Calculated properties

formula & case & method & remark & reactant-state energy measured from the neutral passivated site and a gas-phase HCl molecule at infinite separation [eV] & transition-state energy relative to the isolated neutral passivated site and gas-phase HCl [eV] & product-state energy referenced to the isolated neutral passivated defect and gaseous HCl [eV] & asymptotic reaction energy (separated reactants to separated products) [eV] \\
\hline
silicon dangling bond with two O back-bonds and one Si back-bond near the SiO₂/Si(001) interface (model no. 2) & 0.9 Å into the amorphous SiO2 from interface 1, total charge 0, reaction: Si-H + HCl → Si-Cl + H2 & DFT (r2SCAN) & one path at one site in one model; not checked against measurements & -0.11 & 1.33 & -0.06 & -0.76 \\